Mg4VO5 in R-3m by r2SCAN+U → V/N 9.4 Å3/atom
Fe2OsBe2Si3 in P4/mmm by r²SCAN → bulk elastic modulus 216 GPa
TiP2O7 in P21/c by r2SCAN+rVV10 → V/N 12.4 Å3/atom
PbPoO3 in Cc by r2SCAN+rVV10 → bulk elastic modulus 62 GPa
Ba6Sr4Mg2Ga2OsTa2W3O30 in Immm by r2SCAN+U → theoretical smallest direct gap 0.61 eV
Re2GaAlSi2 in P4mm by HSEsol → static dielectric constant 37.4
PtPHSe in Pc by r²SCAN → shear modulus 23 GPa, tensile modulus 57 GPa
ZnSc8Hf6N15 in C2/m by r²SCAN → V/N 11.4 Å3/atom
MnGeO4 in Cmmm, temperature: 300 by HSE → Γ_4ph/Γ_total of heat-carrying modes (300 K, BTE, HSE06) 3.6 %, MFP below which phonons contribute 50% of κ_lat at 300 K (HSE06, BTE) 79.2 nm
K6AlVO6 in Cm by r2SCAN+U → bulk elastic modulus 45 GPa
TiRuZnSi in F-43m by r²SCAN → magnetic moment per atom 0.00 μ_B/atom
Cu3ZrTeI5 in Cm by r2SCAN+rVV10 → E_f -0.54 eV per atom
Zr3NiAl2N in Fd-3m by GGA-PBEsol → V/N 15.2 Å3/atom
InAs2Se2 in R-3m by rev-vdW-DF2 → V/N 23.1 Å3/atom
Sr2CaSn6N6 in R-3 by r²SCAN → E_f -0.31 eV per atom
Sr3Ca3SnGeS8 in R3m, wavelength: 580, thickness: 500, diameter: 5, bias: 0, gap: HSE06, bands: semilocal by a photodiode's simulation (drift-diffusion, with HSE06's gap and AMSET on r2SCAN's bands) → photodiode 3 dB bandwidth 21.12 GHz, quantum efficiency η at λ = 580 nm 95 %, bandwidth-efficiency product 20.12 GHz, saturation photocurrent density 5257.0 A/cm²
Mn2Al3Ge in P21 by r²SCAN → E_f -0.16 eV per atom
KLaCd2Te2S2(01-12) slab in P-3m1 by r2SCAN+rVV10 → γ_surf 0.47 J m⁻²
Ti3AgN in Pm-3m by r²SCAN → V/N 14.1 Å3/atom
Gd5Sc3O12 in P-1 by r²SCAN → density 7.05 g/cm³, energy above the convex hull of competing phases 43 meV/atom, atomisation energy per atom 7.05 eV per atom
ZrCoBe in P63/mmc by r2SCAN+rVV10 → max. atomic moment 0.69 μ_B, μ_0M_s 0.00 T, magnitude of the spin polarisation P at the Fermi energy 0.00 %, energetic preference for ferromagnetism over the lowest-lying alternative ordering -10 meV per magnetic atom
cubic antiperovskite Ni3ZnN by phonons alone in r2SCAN, at 300 K → r2SCAN electron mean free path at 300 K 3.3 nm
ScCuGe in F-43m by r²SCAN → density 5.82 g/cm³, energy above the convex hull of competing phases 75 meV/atom, atomisation energy per atom 4.57 eV per atom, DOS at the Fermi level 0.10 per eV per atom
vacancy-ordered double perovskite Cs2TeBr6 in Fm-3m, temperature: 600, bands: hse06, doping: 21 by Boltzmann transport at a constant relaxation time (r2SCAN's bands fitted to HSE06's, with spin-orbit coupling) → CRTA Seebeck coefficient α at an n-type doping level of 10²¹ cm⁻³ and 600 K -61 uV/K, electron conductivity effective mass at n = 10²¹ cm⁻³ and 600 K 0.80 m_e, Nv*K* (n-type, n = 10²¹ cm⁻³, T = 600 K) 1.5, maximum n-type power factor at 600 K (τ = 10 fs) 25.8 μW/(cm K²), (S²σ)_max for electron doping along the highest-PF axis (CRTA, τ = 10 fs, T = 600 K) 25.8 μW/(cm K²), n-type power factor anisotropy at 600 K (best-axis peak over worst-axis value at the same doping) 1.0
MnIn2O4 in Fd-3m, temperature: 300 by HSE → Γ_4ph/Γ_total of heat-carrying modes (300 K, BTE, HSE06) 4.5 %, MFP below which phonons contribute 50% of κ_lat at 300 K (HSE06, BTE) 189.9 nm
Mg2OS in Pmmn by r²SCAN → shear modulus 64 GPa, tensile modulus 158 GPa
MgZn2BeS4 in I-42m by HSE → theoretical band gap 4.23 eV
Ga7AlSb4As4(010) slab in Pm by r2SCAN+rVV10 → γ_surf 0.73 J m⁻²
SiBAs in Imm2, temperature: 300, grain: 20 by r²SCAN → c-axis phonon thermal conductivity κph at T = 300 K (Boltzmann transport equation, r²SCAN meta-GGA) 113.80 W/(m·K)
ScPtBe in Cmcm by r²SCAN → minimum eigenvalue of the electron-phonon resistivity tensor ρe-ph at 300 K 13.51 μΩ-cm
CaTeO3 in P63mc by DD-r2SCANH with spin-orbit coupling → theoretical band gap 7.22 eV
MnCO3 in P2/c by Boltzmann equation in the hybrid HSE06 → coherence (tunnelling) conductivity normalised to total κL at 300 K (HSE06 + BTE) 11.29 %, average frequency-normalised phonon broadening at 300 K at the HSE06 level 3.4 %